* ZrNbCSi (R3m): PBEsol electronic density of states near the Fermi level (within about 0.2 eV) 0.679 states/eV per atom, mean Fermi velocity ⟨v_F⟩ 3.490 10⁵ m/s